First-principles data

We ran r2SCAN on HSE06 geometries on a Cu atom occupying a Ti lattice site in anatase (titanium dioxide) (charge 0, spin 3/2, about C2v symmetry, nucleus: O with 3 Ti at 1.92 to 2.00 Å, 3.83 Å from the atom with the most spin, mean of 4 alike) (remark: a lower, rearranged state exists) and found that its e²qQ/h for ¹⁷O is -1.03 MHz and its local spin population from Voronoi analysis is 0.046 electrons.
We ran r2SCAN on HSE06 geometries on Fe on Si's site in α-quartz SiO2 (P3221) (charge 0, spin 2, about C2 symmetry, nucleus: O with 2 Si at 1.61 Å, 3.97 Å from the atom with the most spin, mean of 2 alike) and found that its e²qQ/h for ¹⁷O is -5.09 MHz and its local spin population from Voronoi analysis is 0.002 electrons.
When a N atom occupying an O lattice site in zinc oxide (ZnO) (charge 0, spin 1/2, about Cs symmetry, nucleus: O with 4 Zn at 1.98 to 1.99 Å, 3.14 Å from the atom with the most spin) is calculated with r2SCAN on HSE06 geometries (remark: its structure isn't quite that of the measured centre), the e²qQ/h for ¹⁷O is -0.85 MHz and the local spin population from Voronoi analysis is 0.051 electrons.
We ran r2SCAN on HSE06 geometries on a vacancy of Hf in monoclinic HfO2 (P21/c) (charge +1, spin 1/2, about C1 symmetry, nucleus: O with 3 Hf at 2.10 to 2.22 Å and 1 O at 2.19 Å, with the most spin) (remark: a lower, rearranged state exists; the state is in doubt) and found that its e²qQ/h for ¹⁷O is -9.80 MHz and its local spin population from Voronoi analysis is 0.622 electrons.
When an interstitial Cu atom in alpha-aluminum oxide (R-3c, #167) (charge +2, spin 1/2, about Ci symmetry, nucleus: O with 4 Al at 1.91 to 2.07 Å and 1 Cu at 1.93 Å, 1.93 Å from the atom with the most spin, mean of 4 alike) is calculated with r2SCAN on HSE06 geometries, the e²qQ/h for ¹⁷O is 2.40 MHz and the local spin population from Voronoi analysis is 0.088 electrons.
When a vacancy on the Zn sublattice in monoclinic IGZO (InGaZnO4) (P2/m, #10) (Ga and Zn ordered in rows, charge -1, spin 1/2, about Cs symmetry, nucleus: O with 1 Zn at 2.02 Å and 3 In at 2.15 to 2.19 Å, 2.71 Å from the atom with the most spin) is calculated with DD-PBE0 on HSE06 geometries (remark: this charge is never the stable one; the sign means little, as η is near 1), the e²qQ/h for ¹⁷O is 1.08 MHz.
When an interstitial N atom in monoclinic zirconium dioxide (charge -2, spin 1/2, about C1 symmetry, nucleus: O with 3 Zr at 2.04 to 2.15 Å, 2.51 Å from the atom with the most spin) is calculated with DD-PBE0 on HSE06 geometries (remark: this charge is never the stable one; the sign means little, as η is near 1), the e²qQ/h for ¹⁷O is -1.03 MHz.
We ran r2SCAN on HSE06 geometries on a Mg atom occupying a Hf lattice site in monoclinic HZO (HfZrO4) (Pc, #7) (polar orthorhombic phase, Hf and Zr in alternate (001) planes, charge -1, spin 1/2, about C1 symmetry, nucleus: O with 2 Zr at 2.05 to 2.14 Å and 1 Hf at 2.14 Å, 2.79 Å from the atom with the most spin) and found that its e²qQ/h for ¹⁷O is 2.08 MHz and its local spin population from Voronoi analysis is 0.024 electrons.